At the DFT (PBEsol) level, IrBe₂ (I4/mmm, #139) shows an E_f of -0.5 eV atom⁻¹.